| formula | system | functional | remark | harmonic wavenumber [cm-1] |
|---|---|---|---|---|
| α-cristobalite SiO2(101) with 4.9 single silanols per nm² | band of the torsion of OH bonded to Hf (one mode per cell) at the reacting site after the step Hf-O-H* + Ti(OMe)4 → Hf-O-Ti(OMe)3* + MeOH (earlier: HfCl4 binds at O-H and loses Cl as HCl, then H2O replaces the grafted group's Cl with OH, releasing HCl (three times)), 1.6 nm² cell | rev-vdW-DF2 | such values missed their lab check in r2SCAN+rVV10; the product may have lower forms; less sure, as it couples to atoms that were held | 352 |